Calculated properties

* hydroxylated α-Al2O3(0001), with 15.3 bridging OH per nm², band of the O-H stretch of hydrogen-bonded OH bonded to two Al and Ru (the lower in wavenumber of 2 such; one mode per cell) at the reacting site after the step O-H* + Ru(EtCp)2 → O-Ru(EtCp)* + EtCpH, 1.4 nm² cell: r²SCAN+rVV10 (remark: such values missed their lab check in r2SCAN+rVV10; the product may have lower forms) wave number (harmonic) 3508 1/cm, ω_harm (D in place of H) 2554 1/cm
* hydroxylated (101) face of α-cristobalite SiO2 with 4.9 OH nm⁻² present as single silanols, gain peak (mostly the O-H stretch of weakly hydrogen-bonded OH bonded to Si) in the infrared difference spectrum (after less before, reacting groups only, field normal to the surface, 20 cm-1 line width) of the step O-SiMe3* + AlMe2(OiPr) → O-AlMe(OiPr)* + SiMe4 (earlier: SiMe3(NMe2) binds at O-H and loses NMe2 as HNMe2), cell area 1.6 nm²: r²SCAN+rVV10 (remark: such values missed their lab check in r2SCAN+rVV10; the product may have lower forms) wave number (harmonic) 3648 1/cm
* Si(100)-(2×1) with 0.5 ML NH2 and 0.5 ML H (one of each on every dimer, NH2 all on one side of the row), band of the C-C stretch of CH3 bonded to C (mixed with the rock of CH3 bonded to C; the higher in wavenumber of 2 such; one mode per cell) at the reacting site after the step N-H* + Hf(NEtMe)4 → N-Hf(NEtMe)3* + HNEtMe, cell area 1.2 nm²: r²SCAN+rVV10 (remark: the product may have lower forms) wave number (harmonic) 1063 1/cm
* tungstenite (S2W) in P63/mmc, V_S-H_i complex, 2H polytype, at the measured lattice, charge -1, C3v symmetry, local vibrational mode: the highest of 2: DFT (PBEsol) (remark: the ground state's spin is unsure) wave number within the harmonic approximation 1147 1/cm
* Mo(110) with no preadsorbed species, band of the C-H stretch of CH2 bonded to two Mo and N (the higher in wavenumber of 2 such; one mode per cell) at the reacting site after the step NMe2* → MeN=CH2* + H* (earlier: NMe2 is adsorbed alone), cell area 1.1 nm²: DFT (PBEsol) (remark: such values missed their lab check in r2SCAN+rVV10; the product may have lower forms) wave number (harmonic) 2916 1/cm
* Ir(111) with no preadsorbed species, band of the scissor of CH2 bonded to C and Ir (2 modes per cell) at the reacting site after the step ZnEt* → Zn* + Et* (earlier: ZnEt2 dissociates at its bond to Et), cell area 1.0 nm²: DFT (PBEsol) (remark: such values missed their lab check in r2SCAN+rVV10; the product may have lower forms) intensity-weighted ⟨ν̃_harm⟩ 1341 1/cm
* rock-salt MgO, N_O center, charge +4, Cs symmetry, local vibrational mode: the 4th highest of 4, mainly a stretch of Mg-N: r2SCAN meta-GGA (remark: its lab check passed, but had no case like this; may lie within the host's longitudinal optical band) wave number within the harmonic approximation 718 1/cm, harmonic vibrational frequency with the defect's ¹⁴N replaced by ¹⁵N 712 1/cm, harmonic wavenumber (²⁶Mg in place of ²⁴Mg at a Mg 1.96 Å from the defect's N) 711 cm-1
* hexagonal GaN, Al_Ga-N_i complex, charge +1, Cs symmetry, local vibrational mode: the 3rd highest of 6: HSE06 at r²SCAN's lattice (remark: may lie within the host's longitudinal optical band) wave number within the harmonic approximation 760 1/cm
* HfO2 in Pca21, N_O-N_O complex, charge +4, at a 4-fold site of O, C1 symmetry, local vibrational mode: the only one, mainly a stretch of N-N: HSE06 at r²SCAN's lattice (remark: its lab check passed, but had no case like this) wave number within the harmonic approximation 2339 1/cm
* bare hexagonal La2O3(0001), gain peak (mostly the antisymmetric deformation of CH3 bonded to Si; the lower in wavenumber of 2 such) in the infrared difference spectrum (after less before, reacting groups only, field normal to the surface, 20 cm-1 line width) of the step SiMe3(NMe2) → SiMe3* + NMe2*, 1.2 nm² cell: r²SCAN+rVV10 (remark: such values missed their lab check in r2SCAN+rVV10; the product may have lower forms) wave number (harmonic) 1430 1/cm
* wurtzite AlN, B_Al-Y_Al complex, charge 0, Cs symmetry, local vibrational mode: the 3rd highest of 3, mostly of atoms other than the defect's B, in a phonon gap: RPBE at r²SCAN's lattice (remark: its lab check passed, but had no case like this) wave number within the harmonic approximation 603 1/cm
* InGaZnO4 (amorphous, surface OH: 6.9 nm⁻²), band of the Al-O stretch of O bonded to Al, Ga and Zn (mixed with the skeletal bend at Ga bonded to five O; one mode per cell) at the reacting site before the step O-AlMe(OiPr)* + H2O → O-Al(OH)(OiPr)* + CH4 (earlier: AlMe2(OiPr) monomer binds at O-H and loses Me as CH4), cell area 1.2 nm²: rev-vdW-DF2 (remark: such values missed their lab check in r2SCAN+rVV10; one small patch, and a learned potential made the glass) wave number (harmonic) 821 1/cm